| Crystal | Space group | Functional | Shear modulus of elasticity [GPa] | Young's modulus E [GPa] | experiment |
|---|---|---|---|---|---|
| Sc7HfW11SbO48 | P1 | r²SCAN | 25 | 60 | - |
| CaYNi$_{4}$ | F$\bar{4}$3m | r²SCAN | 44 | 117 | - |
| germanium(IV) selenide | P4$_{2}$/nmc | r²SCAN+rVV10 | 14 | 35 | GeSe2 (amorphous): shear modulus 11 GPa, Young's modulus 27.5 GPa |
| Hf$_{3}$Al$_{3}$C$_{5}$ | P6$_{3}$/mmc | r²SCAN | 174 | 411 | - |